1. CuBiSb in I4mm: r2SCAN+D3(BJ) (remark: doubtful) electronic DOS in a window of about ±0.2 eV centered on the Fermi energy 0.393 states/eV per atom, mean Fermi velocity ⟨vF⟩ 10.81 10⁵ m/s
2. Cr₇Ge in Pm3̄: HISS electronic DOS in a window of about ±0.2 eV centered on the Fermi energy 0.460 states/eV per atom